Simulation summary

At the r2SCAN+rVV10 level, the (010) surface plane of orthorhombic RhLa (space group Cmcm) shows a γ_surf of 0.9 J/m2.
According to r2SCAN+rVV10, the (110) surface plane of tetragonal Sn3IrTh (space group I4mm) has a γ_surf of 0.8 J/m2.
At the r²SCAN level, the (110) surface plane of cubic InZrPd2 (space group Fm-3m) shows a γ_surf of 1.4 J/m2.
According to r2SCAN+rVV10, the (101) surface plane of orthorhombic PdHfGe (space group Pnma) has a γ_surf of 2.3 J/m2.